DFT results

Within r2SCAN+rVV10, Ba6Pd2Au (C2/m) is found to have a net magnetic moment of 0.07 μB/atom. CoFeRhV (I4̄m2) was studied in r2SCAN (remark: metallic, and in good metals electrons carry most of the heat), where its bulk over shear modulus equals 2.44, its longitudinal sound speed equals 5.67 km/s, its transverse sound speed equals 2.92 km/s, its mean sound speed equals 3.27 km/s, its Debye temperature equals 419 K and its minimum lattice thermal conductivity equals 1.2 W/(m K). CrMnCuAu (I-4m2) was studied in r2SCAN, where its nearest neighbours (Cr–Au) equals 2.74 Å and its nearest neighbours (Mn–Cu) equals 2.74 Å. The 99Ru Mössbauer spectrum of Cs3RuOF5 (I4mm) was studied in r2SCAN, where its isomer shift against Ru metal (Ru) equals -0.44 mm/s, its quadrupole coupling (Ru) equals 0.50 mm/s, its field gradient Vzz (Ru) equals 6.41 ×10²¹ V/m² and its field gradient's asymmetry (Ru) equals 0.00. Rb3MgCd2Br9 (P-3m1) was studied in r2SCAN+rVV10 shifted to the HSE06 gap, where its refractive index at long wavelengths equals 1.85, its electronic permittivity equals 3.42, its refractive index at 589 nm equals 1.91, its birefringence at long wavelengths equals 0.001, its birefringence at 589 nm equals 0.003 and its onset of direct absorption at 1 per μm equals 3.06 eV. B₆Th (Pm3̄m) was studied in r2SCAN, where its reflectance (450 nm) equals 29 %, its reflectance (550 nm) equals 27 %, its reflectance (633 nm) equals 39 % and its reflectance (650 nm) equals 41 %. Co₇Rh (P6̄m2) was studied in r2SCAN, where its formation energy equals 0.03 eV/atom. Ba₂MgZn (Fm3̄m) was studied in r2SCAN, where its nearest neighbours (Ba–Mg) equals 3.67 Å and its nearest neighbours (Ba–Zn) equals 3.67 Å. Ca₃Ga₄Ni₂ (C2/m) was studied in r2SCAN, where its field gradient Vzz (Ni) equals -0.97 ×10²¹ V/m², its field gradient's asymmetry (Ni) equals 0.76, its quadrupole coupling size (Ni) equals 3.80 MHz and its highest NQR line (Ni) equals 2.07 MHz. Within r2SCAN, K2BaAcF8 (I-4m2) is found to have a nearest neighbours (Ac–F) of 2.50 Å, a nearest neighbours (Ba–F) of 2.65 Å and a nearest neighbours (K–F) of 2.72 Å. Within r2SCAN+rVV10 shifted to the HSE06 gap, GaGeSe₃ (P3̄1m) is found to have a refractive index at long wavelengths of 3.07, an electronic permittivity of 9.40, a refractive index at 589 nm of 3.65, a birefringence at long wavelengths of 0.521, a birefringence at 589 nm of 0.770 and an onset of direct absorption at 1 per μm of 1.88 eV. Within r2SCAN, AgInMgSc (F4̄3m) is found to have an absorption of a small sphere in water (400 to 700 nm) of 16 μm²/μm³ and an absorption of a small sphere in water (700 to 1350 nm) of 6.2 μm²/μm³. Within r2SCAN, U3O8(OH)2 (P-1) is found to have an elastic constant (C11) of 107 GPa, an elastic constant (C12) of 47.3 GPa, an elastic constant (C13) of 43.6 GPa, an elastic constant (C22) of 82.8 GPa, an elastic constant (C23) of 47.1 GPa and an elastic constant (C33) of 118 GPa. Cu₂O₆RhSe (C2/c) was studied in HSE06, where its calculated band gap equals 0.00 eV. Cr2Se3S (P3m1) was studied in r2SCAN+rVV10, where its bulk modulus equals 39 GPa. Within r2SCAN, Au₂Ca₂InPd₅ (P4/mbm) is found to have a mean Bader charge (Ca) of 1.43 e, a mean Bader charge (Pd) of -0.44 e, a mean Bader charge (Au) of -0.61 e and a mean Bader charge (In) of 0.54 e. Within r2SCAN, Au₆CuNi (I4/mmm) (remark: metallic, and in good metals electrons carry most of the heat) is found to have a bulk over shear modulus of 6.65, a longitudinal sound speed of 3.34 km/s, a transverse sound speed of 1.18 km/s, a mean sound speed of 1.34 km/s, a Debye temperature of 159 K and a minimum lattice thermal conductivity of 0.50 W/(m K). Within r2SCAN, BCsGd₂Na₂O₁₁P₂ (Cmcm) is found to have a quadrupole coupling size (Na) of 4.65 MHz, a highest NQR line (Na) of 2.42 MHz, a field gradient Vzz (Gd) of 4.98 ×10²¹ V/m², a field gradient's asymmetry (Gd) of 0.43, a quadrupole coupling size (Gd) of 153 MHz and a highest NQR line (Gd) of 78.8 MHz. F₆In₂Sr (C2/c) was studied in r2SCAN shifted to the HSE06 gap, where its refractive index at long wavelengths equals 1.56, its electronic permittivity equals 2.42, its refractive index at 589 nm equals 1.59, its birefringence at long wavelengths equals 0.109, its birefringence at 589 nm equals 0.140 and its Abbe number equals 22. Y6RhP2Se3 (C2/m) was studied in r2SCAN, where its mean Bader basin volume (Y) equals 15.6 Å³, its mean Bader basin volume (Rh) equals 32.3 Å³, its mean Bader basin volume (P) equals 30.6 Å³ and its mean Bader basin volume (Se) equals 32.3 Å³. Within r2SCAN, Ga₄PdRh₃Sr₂ (P4̄m2) is found to have a permittivity at 633 nm (ε1) of -8.8 and a permittivity at 633 nm (ε2) of 16. Within r2SCAN+U, Na₂Ni(SeO₄)₂·2H₂O (P1̄) is found to have an elastic constant (C45) of 0.2 GPa, an elastic constant (C46) of -0.9 GPa and an elastic constant (C56) of 3.7 GPa. AgCu₁₀La (Pmmm) was studied in r2SCAN, where its mean Bader basin volume (La) equals 20.5 Å³, its mean Bader basin volume (Cu) equals 13.4 Å³ and its mean Bader basin volume (Ag) equals 18.8 Å³. In₄N₁₂P₆S (Cm) was studied in r2SCAN, where its shear modulus equals 58.6 GPa, its Young's modulus equals 134 GPa, its Poisson ratio equals 0.15, its density equals 4.52 g/cm³, its hydrostatic bulk modulus equals 60.7 GPa and its universal anisotropy index equals 1.6.